{"compound": "tetragonal Ta2Nb3Mo2", "space_group": "I4mm", "system": "(105) surface", "method": "r2SCAN meta-GGA", "surface formation energy [J/m^2]": 2.73}
{"compound": "rhombohedral perovskite PrAlO3", "system": "(10-14) surface", "method": "r2SCAN meta-GGA", "surface formation energy [J/m^2]": 1.57}
{"compound": "orthorhombic POBr3", "space_group": "Pnma", "system": "(201) surface", "method": "r2SCAN+rVV10", "surface formation energy [J/m^2]": 0.14}
{"compound": "hexagonal ordered Hf0.5Ti0.5B2", "space_group": "P6/mmm", "system": "(10-12) surface", "method": "r2SCAN meta-GGA", "surface formation energy [J/m^2]": 3.13}
{"compound": "monoclinic Ag5Al3", "space_group": "C2/m", "system": "(31-1) surface", "method": "r2SCAN meta-GGA", "surface formation energy [J/m^2]": 0.83}
{"compound": "Ba3CaO4", "space_group": "R-3c", "system": "(10-11) surface", "method": "r2SCAN meta-GGA", "remark": "perhaps lowered by a distortion", "surface formation energy [J/m^2]": 0.27}
{"compound": "BaMgTe2", "space_group": "Pnma", "system": "(102) surface", "method": "r2SCAN+rVV10", "surface formation energy [J/m^2]": 0.49}
{"compound": "trigonal CdSb4Te7", "space_group": "P-3m1", "system": "(10-14) surface", "method": "r2SCAN+D4", "surface formation energy [J/m^2]": 0.36}